[vdW-DF] BaSrVO₄ (No. 63) (remark: doubtful: it includes the strain energy of another functional's geometry): alloy formation enthalpy from the I4/mmm parent compounds Sr₂VO₄ and Ba₂VO₄ = 15.35 meV per atom